Simulation summary

Sr- and W-codoped o-ZrO<sub>2</sub> (Pca2₁), Sr at 6.25% and W at 6.25% of the cation sublattice, fully relaxed, single Zr<sub>28</sub>Sr<sub>2</sub>W<sub>2</sub>O<sub>64</sub> SQS
functional: r²SCAN+rVV10
effective coordination number of Sr: 6.8
mean bond length of strontium atoms: 2.395 Å
effective coordination number of Zr: 6.6
mean bond length of zirconium atoms: 2.143 Å
effective coordination number of W: 6.1
mean bond length of tungsten atoms: 1.961 Å